Formula  Symmetry  Case  Theory  Remark  Density of states N(E) averaged over approximately EF ± 0.4 eV [states/eV per atom]
TiSe2  Pbcn  (001) in-plane biaxial strain of -1.6%  rMS-RPBEl  doubtful  0.390